Simulation summary

| crystal | case | theory | result |
|---|---|---|---|
| the transition state in the aqueous cleavage of the Si-O bond of Si(CH3)3-OSiH3 (a cluster model of a low-k organosilicate) by HF with H3PO4 | 3 further explicit waters, etchant at 1 mol/L, its parts already together, direct path with no adduct; at this point: Si-F forms, Si-O breaks and 4 H transfers | B3LYP-D4/C-PCM | Si-O distance (bond to the leaving group) 1.894 Å; magnitude of the imaginary frequency 155 cm-1; Si-F distance (forming bond) 1.987 Å; angle between the forming bond and the bond to the leaving group 175 degrees |
| the first transition state in the aqueous cleavage of the Si-O bond of Si-OH at a corner of the cube Si8O12, whose other corners bear H (a cluster model of SiO2) by HF | 3 further explicit waters, etchant at 1 mol/L, associative path; at this point: Si-F forms and H transfer | B3LYP-D4/C-PCM | Si-O distance (bond to the leaving group) 1.684 Å; magnitude of the imaginary frequency 130 cm-1; Si-F distance (forming bond) 2.239 Å; angle between the forming bond and the bond to the leaving group 178 degrees |
| first intermediate in the aqueous cleavage of the Si-O bond of SiF3-OSiH3 (a cluster model of SiO2) by HF with H3O⁺ | 3 further explicit waters, etchant at 1 mol/L, its parts already together, associative path; at this point: adduct | B3LYP-D4/C-PCM | Si-O distance (bond to the leaving group) 1.673 Å |
| second transition state in the aqueous cleavage of the Si-O bond of Si(OCH3)2(CH=CH2)-OCH3 by OH⁻ | 3 further explicit waters, etchant at 1 mol/L, associative path; at this point: Si-O breaks and H transfer | B3LYP-D4/C-PCM | Si-O distance (bond to the leaving group) 2.399 Å; magnitude of the imaginary frequency 148 cm-1 |
| second transition state in the aqueous cleavage of the Si-O bond of Si(OH)3-OTi(OH)3 (a cluster model of a silicate of Ti) by water (helped by H3PO4) | 3 further explicit waters, etchant at 1 mol/L, associative path; at this point: H transfer | B3LYP-D4/C-PCM | Si-O distance (bond to the leaving group) 1.778 Å; magnitude of the imaginary frequency 676 cm-1 |
| the second intermediate in the aqueous cleavage of the Si-O bond of Si(OH)3-OSiH3 (a cluster model of SiO2) by H3PO4 | 3 further explicit waters, etchant at 1 mol/L, associative path; at this point: adduct | B3LYP-D4/C-PCM | Si-O distance (bond to the leaving group) 1.909 Å |
| first transition state in the aqueous cleavage of the Si-O bond of Si(CH3)3-OH (a cluster model of a low-k organosilicate) by F⁻ | 3 further explicit waters, etchant at 1 mol/L, associative path; at this point: Si-F forms | B3LYP-D4/C-PCM | Si-O distance (bond to the leaving group) 1.771 Å; magnitude of the imaginary frequency 116 cm-1; Si-F distance (forming bond) 2.398 Å; angle between the forming bond and the bond to the leaving group 175 degrees |
| third intermediate in the aqueous cleavage of the Si-O bond of Si(OSiH3)F2-OSiH3 (a cluster model of SiO2) by H2F3⁻ | 3 further explicit waters, etchant at 1 mol/L, associative path; at this point: adduct | B3LYP-D4/C-PCM | Si-O distance (bond to the leaving group) 1.905 Å |
| first transition state along the H2SO4-mediated Si–O hydrolysis pathway of an aqueous Si(OH)3-OSi(OH)3 cluster representing SiO2 | 3 further explicit waters, etchant at 1 mol/L, its parts already together, associative path; at this point: Si-O forms | B3LYP-D4/C-PCM | Si-O distance (bond to the leaving group) 1.637 Å; magnitude of the imaginary frequency 108 cm-1; Si-O distance (forming bond) 2.198 Å; angle between the forming bond and the bond to the leaving group 81 degrees |
| transition state in the aqueous cleavage of the Si-O bond of Si(CH3)3-OCH2CH3 by water | 3 further explicit waters, in pure water, direct path with no adduct; at this point: Si-O forms, Si-O breaks and 4 H transfers | B3LYP-D4/C-PCM | Si-O distance (bond to the leaving group) 2.063 Å; magnitude of the imaginary frequency 346 cm-1; Si-O distance (forming bond) 1.982 Å; angle between the forming bond and the bond to the leaving group 171 degrees |
| first transition state in the aqueous cleavage of the Si-O bond of SiF3-OSi(OH)3 (a cluster model of SiO2) by OH⁻ with N(CH3)4⁺ | 3 further explicit waters, etchant at 1 mol/L, its parts already together, associative path; at this point: Si-O forms and H transfer | B3LYP-D4/C-PCM | Si-O distance (bond to the leaving group) 1.595 Å; magnitude of the imaginary frequency 110 cm-1; Si-O distance (forming bond) 2.302 Å; angle between the forming bond and the bond to the leaving group 85 degrees |
| the third transition state in the aqueous cleavage of the Si-O bond of SiF3-OSi(NH2)3 (a cluster model of silicon oxynitride) by HF with H3O⁺ | 3 further explicit waters, etchant at 1 mol/L, its parts already together, associative path; at this point: H transfer | B3LYP-D4/C-PCM | Si-O distance (bond to the leaving group) 1.804 Å; magnitude of the imaginary frequency 392 cm-1 |
| the second transition state in the aqueous cleavage of the Si-O bond of SiH(SiH3)2-OH (a cluster model of silicon) by HF | 3 further explicit waters, etchant at 1 mol/L, associative path; at this point: Si-O breaks and 2 H transfers | B3LYP-D4/C-PCM | Si-O distance (bond to the leaving group) 1.880 Å; magnitude of the imaginary frequency 432 cm-1 |
| third transition state in the aqueous cleavage of the Si-O bond of SiF-O at a corner of the cube Si8O12, whose other corners bear H (a cluster model of SiO2) by water | 3 further explicit waters, in pure water, associative path; at this point: Si-O breaks and H transfer | B3LYP-D4/C-PCM | Si-O distance (bond to the leaving group) 1.930 Å; magnitude of the imaginary frequency 414 cm-1 |
| first intermediate in the cleavage of the Si–O bond of the SiO2 cluster model Si(OSiH3)3-OH by NH3 in aqueous solution | 3 further explicit waters, etchant at 1 mol/L, associative path; at this point: adduct | B3LYP-D4/C-PCM | Si-O distance (bond to the leaving group) 1.651 Å; Si-N distance (new bond) 2.007 Å; angle between the new bond and the bond to the leaving group 90 degrees |
| second intermediate in the aqueous cleavage of the Si-O bond of Si(OH)3-OH by two HF | 3 further explicit waters, etchant at 1 mol/L, its parts already together, associative path; at this point: adduct | B3LYP-D4/C-PCM | Si-O distance (bond to the leaving group) 1.854 Å; Si-F distance (new bond) 1.710 Å; angle between the new bond and the bond to the leaving group 179 degrees |
| first transition state in the aqueous cleavage of the Si-O bond of SiF-O at a corner of the cage Si4O6, whose other corners bear H (a cluster model of SiO2) by F⁻ | 3 further explicit waters, etchant at 1 mol/L, associative path; at this point: Si-F forms | B3LYP-D4/C-PCM | Si-O distance (bond to the leaving group) 1.639 Å; magnitude of the imaginary frequency 46 cm-1; Si-F distance (forming bond) 2.913 Å; angle between the forming bond and the bond to the leaving group 76 degrees |
| intermediate in the aqueous cleavage of the Si-O bond of SiF3-OSO2OH (a cluster model of SiO2 in sulfuric acid) by HF with H3O⁺ | 3 further explicit waters, etchant at 1 mol/L, its parts already together, associative path; at this point: adduct | B3LYP-D4/C-PCM | Si-O distance (bond to the leaving group) 1.697 Å |
| the fourth transition state in the aqueous cleavage of the Si-O bond of SiF3-OSi(OSiH3)3 (a cluster model of SiO2) by HF | 3 further explicit waters, etchant at 1 mol/L, associative path; at this point: Si-O breaks and H transfer | B3LYP-D4/C-PCM | Si-O distance (bond to the leaving group) 3.054 Å; magnitude of the imaginary frequency 49 cm-1 |
| SiF3-OSi(OH)F2 dissolved in water | before any attack on the bond shown by the dash | B3LYP-D4/C-PCM | Si-O distance (bond to the leaving group) 1.583 Å |
| first transition state in the aqueous cleavage of the Si-O bond of Si(OH)3-OSi(OH)3 (a cluster model of SiO2) by water (helped by NH4⁺) | 3 further explicit waters, etchant at 1 mol/L, associative path; at this point: Si-O forms | B3LYP-D4/C-PCM | Si-O distance (bond to the leaving group) 1.632 Å; magnitude of the imaginary frequency 78 cm-1; Si-O distance (forming bond) 2.143 Å; angle between the forming bond and the bond to the leaving group 82 degrees |
| first intermediate in the aqueous cleavage of the Si-O bond of Si(OH)2F-OSi(OH)3 (a cluster model of SiO2) by NH2OH (by its O) | 3 further explicit waters, etchant at 1 mol/L, associative path; at this point: adduct | B3LYP-D4/C-PCM | Si-O distance (bond to the leaving group) 1.656 Å |
| third transition state in the aqueous cleavage of the Si-O bond of Si(OH)-O at a corner of the prism Si6O9, on the edge between its two triangles, whose other corners bear H (a cluster model of SiO2) by water | 3 further explicit waters, in pure water, associative path; at this point: Si-O breaks and 2 H transfers | B3LYP-D4/C-PCM | Si-O distance (bond to the leaving group) 2.101 Å; magnitude of the imaginary frequency 386 cm-1 |
| second transition state of attack by aqueous HF with H3O⁺ on the SiO2 model cluster SiF3-OSi(OSiH3)3 (Si–O cleavage pathway) | 3 further explicit waters, etchant at 1 mol/L, its parts already together, associative path; at this point: Si-O forms | B3LYP-D4/C-PCM | Si-O distance (bond to the leaving group) 1.718 Å; magnitude of the imaginary frequency 54 cm-1; Si-O distance (forming bond) 2.869 Å; angle between the forming bond and the bond to the leaving group 73 degrees |
| the first transition state in the aqueous cleavage of the Si-O bond of Si(OSiH3)2F-OSiH3 (a cluster model of SiO2) by H2F3⁻ | 3 further explicit waters, etchant at 1 mol/L, associative path; at this point: Si-F forms and H transfer | B3LYP-D4/C-PCM | Si-O distance (bond to the leaving group) 1.634 Å; magnitude of the imaginary frequency 150 cm-1; Si-F distance (forming bond) 2.248 Å; angle between the forming bond and the bond to the leaving group 83 degrees |
| the first transition state in the aqueous cleavage of the Si-O bond of SiF3-OSiH3 (a cluster model of SiO2) by water (helped by H3PO4) | 3 further explicit waters, etchant at 1 mol/L, associative path; at this point: Si-O forms | B3LYP-D4/C-PCM | Si-O distance (bond to the leaving group) 1.592 Å; magnitude of the imaginary frequency 141 cm-1; Si-O distance (forming bond) 2.256 Å; angle between the forming bond and the bond to the leaving group 87 degrees |
| intermediate in the aqueous cleavage of the Si-O bond of Si(OH)3-OPO(OH)2 (a cluster model of phosphosilicate glass) by HF2⁻ | 3 further explicit waters, etchant at 1 mol/L, associative path; at this point: adduct | B3LYP-D4/C-PCM | Si-O distance (bond to the leaving group) 1.783 Å; Si-F distance (new bond) 1.733 Å; angle between the new bond and the bond to the leaving group 178 degrees |
| the second intermediate in the aqueous cleavage of the Si-O bond of Si(OH)F2-OSiH3 (a cluster model of SiO2) by F⁻ | 6 further explicit waters, etchant at 1 mol/L, associative path; at this point: adduct | B3LYP-D4/C-PCM | Si-O distance (bond to the leaving group) 1.749 Å |
| second transition state in the aqueous cleavage of the Si-O bond of Si(OSiH3)2F-OSiH3 (a cluster model of SiO2) by HF with HCl | 3 further explicit waters, etchant at 1 mol/L, its parts already together, associative path; at this point: H transfer | B3LYP-D4/C-PCM | Si-O distance (bond to the leaving group) 1.821 Å; magnitude of the imaginary frequency 487 cm-1 |
| the second transition state in the aqueous cleavage of the Si-O bond of Si(OSiH3)2(OCH3)-OSiH3 (a cluster model of SiO2) by HF | 3 further explicit waters, etchant at 1 mol/L, associative path; at this point: H transfer | B3LYP-D4/C-PCM | Si-O distance (bond to the leaving group) 1.814 Å; magnitude of the imaginary frequency 343 cm-1 |
| second TS in the Si-O bond-breaking reaction of the SiO2 model cluster Si(OH)3-OSiH3 with HF2⁻(aq) | 1 further explicit water, etchant at 1 mol/L, associative path; at this point: Si-O breaks and H transfer | B3LYP-D4/C-PCM | Si-O distance (bond to the leaving group) 2.109 Å; magnitude of the imaginary frequency 93 cm-1 |
| first transition state in the aqueous cleavage of the Si-O bond of Si(OH)2F-OSi(OH)3 (a cluster model of SiO2) by water (helped by acetic acid) | 3 further explicit waters, etchant at 1 mol/L, associative path; at this point: Si-O forms | B3LYP-D4/C-PCM | Si-O distance (bond to the leaving group) 1.614 Å; magnitude of the imaginary frequency 156 cm-1; Si-O distance (forming bond) 2.319 Å; angle between the forming bond and the bond to the leaving group 85 degrees |